Calculated properties

diffusion of the pair of substitutional Ge and a vacancy on Al sites along the Σ5 (310)[001] symmetric tilt grain boundary in CsCl-type IrAl by r2SCAN (remark: not checked against measurements) -> defect segregation energy, E_seg, from the IrAl bulk to the boundary (negative for attraction) -0.56 eV